DFT results

orthorhombic SrCo₃(PO₄)₃ [Imma, No. 74] (T/K = 600) was studied in r²SCAN+U, where its third-order force as a percentage of the second-order force for classical thermal displacements equals 19, its percentage contribution of four-phonon processes to the scattering of heat-carrying phonons equals 9 and its percentage contribution of tunneling to thermal conductivity equals 22.